HSE06+D3(BJ) predicts that a 2D sheet of monoclinic In8Te2Se3S3 [Cm] (2-layer) has a calculated minimum direct band gap of 1.675 eV and a mh* (harmonic average over directions) of 0.323 mₑ.
sX-LDA gives a (010) slab of monoclinic HgCsFCl2 [P21/m] (6.7 Å slab) (remark: doubtful: the cells may differ in a second way, such as a distortion that only some of them made, so their differences needn't come from the stated change) a calculated minimum direct band gap of 4.319 eV.